PtNiGeSi in Pmn21 by RPBE → density of states within about 0.2 eV of the Fermi energy 0.267 states/eV per atom
Nb in Im-3m by WC → density of states within about 0.2 eV of the Fermi energy 1.536 states/eV per atom, mean carrier speed at the Fermi energy 5.571 10⁵ m/s
manganese bismuth(10-10) surface in No. 194, 3.7 Å film by WC → density of states within about 0.2 eV of the Fermi energy 0.473 states/eV per atom, spin polarisation near the Fermi level -47.48 %, highest spin moment of any atom 3.761 μ_B
Ni$_3$Zn$_2$Al in No. 123 by GGA-PBE → density of states within about 0.2 eV of the Fermi energy 0.486 states/eV per atom, Voigt–Reuss–Hill shear modulus 48.55 GPa, VRH Young's modulus 131.6 GPa, stiffness matrix element C11 196.3 GPa, stiffness matrix element C12 115.3 GPa, stiffness matrix element C13 145.7 GPa
Nb$_2$VCN$_2$(0 0 1) surface in No. 139, 20.0 Å film by r²SCAN → density of states within about 0.2 eV of the Fermi energy 0.521 states/eV per atom
L12 Ni$_3$Fe(1 1 1) surface in No. 221, 6.0 Å film by GGA-PBE → density of states within about 0.2 eV of the Fermi energy 0.939 states/eV per atom, spin polarisation near the Fermi level -58.84 %, highest spin moment of any atom 2.946 μ_B
Na$_3$Sn(1 0 0) surface in No. 139, 7.2 Å film by r2SCAN+SOC (remark: doubtful) → density of states within about 0.2 eV of the Fermi energy 0.358 states/eV per atom
CoNiSi$_4$(1 0 1) surface in No. 123, 12.4 Å film by GGA-PBE → density of states within about 0.2 eV of the Fermi energy 0.270 states/eV per atom
GdB12 in Fm-3m, (001) surface, 11.2 Å film by GGA-PBEsol → density of states within about 0.2 eV of the Fermi energy 0.189 states/eV per atom, spin polarisation near the Fermi level -10.21 %, highest spin moment of any atom 6.755 μ_B
MgAl$_2$(0001) surface in No. 164, 14.3 Å film by DFT-LDA → density of states within about 0.2 eV of the Fermi energy 0.406 states/eV per atom
RuCoPtNi in P4mm, (110) surface, 3.7 Å film by GGA-PBEsol → density of states within about 0.2 eV of the Fermi energy 1.492 states/eV per atom, spin polarisation near the Fermi level -5.08 %, highest spin moment of any atom 1.583 μ_B
alpha-diplatinum silicide(1 0 0) surface, 5.9 Å film by GGA-PBE (remark: doubtful) → density of states within about 0.2 eV of the Fermi energy 0.380 states/eV per atom
L12 MnPt$_3$(1 1 1) surface in No. 221, 11.2 Å film by r²SCAN (remark: doubtful) → density of states within about 0.2 eV of the Fermi energy 0.728 states/eV per atom
iron(III) sulfide(0001) surface in No. 167, 9.1 Å film by DFT-LDA (remark: doubtful) → density of states within about 0.2 eV of the Fermi energy 1.188 states/eV per atom
B2 cobalt aluminide by GGA-PBE → density of states within about 0.2 eV of the Fermi energy 0.443 states/eV per atom, mean carrier speed at the Fermi energy 3.065 10⁵ m/s
LaSn2 in Cmmm, (100) surface, 4.5 Å film by GGA-PBEsol → density of states within about 0.2 eV of the Fermi energy 0.875 states/eV per atom
ScGaAl2P4 in P4/mmm, (110) surface, 7.7 Å film by WC (remark: doubtful) → density of states within about 0.2 eV of the Fermi energy 0.292 states/eV per atom
FeNiB$_2$(0 1 0) surface in No. 38, 4.3 Å film by GGA-PBEsol → density of states within about 0.2 eV of the Fermi energy 0.760 states/eV per atom, spin polarisation near the Fermi level -26.35 %, highest spin moment of any atom 1.891 μ_B
CuSn$_4$AuBi$_4$(1 0 0) surface in No. 5, 9.9 Å film by r²SCAN → density of states within about 0.2 eV of the Fermi energy 0.358 states/eV per atom
MgZr in R-3m by DFT-LDA → density of states within about 0.2 eV of the Fermi energy 0.612 states/eV per atom, mean carrier speed at the Fermi energy 4.252 10⁵ m/s
CoCuAl2 in Pmc21, (010) surface, 10.2 Å film by vdW-DF-C09 → density of states within about 0.2 eV of the Fermi energy 0.590 states/eV per atom
CaBi2 in Cmcm by rSCAN → density of states within about 0.2 eV of the Fermi energy 0.341 states/eV per atom
Si$_2$CGe(11-20) surface in No. 160, 8.8 Å film by r²SCAN → density of states within about 0.2 eV of the Fermi energy 0.213 states/eV per atom
ReSSe in P-3m1 by optB88-vdW → density of states within about 0.2 eV of the Fermi energy 0.678 states/eV per atom